Task: estimate the DFT (r2SCAN) result for the (100) surface of InGaAs2 (P-4m2) (10.4 Å film).
Answer: surface formation energy 0.62 J/m^2

Q: What does hybrid DFT (HSE06) give for monoclinic YScAlN3 (Cm)?
A: The mean separation ⟨d⟩ between scandium and its 6 closest neighbors is 2.274 Å and the mean separation ⟨d⟩ between yttrium and its 6 closest neighbors is 2.340 Å.

Task: estimate the HISS result for a neutral Sc interstitial in Sc3Pd2NiSn3 (P-62m) (27-atom cell).
Answer: electronic density of states near the Fermi level (within about 0.4 eV) 0.305 states/eV per atom

Task: estimate the DFT (r2SCAN) result for a tetragonal WMo6(001) slab (I4/mmm) (11.0 Å film).
Answer: average distance from each atom to its closest neighbor 2.667 Å, film thickness measured between the outermost atomic centers 9.127 Å and shortest interatomic distance d_min 2.621 Å